{"formula": "Y/P co-substituted HfO₂ (monoclinic, P21/c) with cation fractions of 6.25% and 6.25%, respectively", "case": "cell and ions relaxed to zero stress, single Hf₂₈Y₂P₂O₆₄ SQS cell", "xc": "r²SCAN+rVV10", "mean Born effective charge of Y [e]": 3.95, "mean Born effective charge of Hf [e]": 5.10, "mean Born effective charge of P [e]": 4.07, "mean Born effective charge of O [e]": -2.48}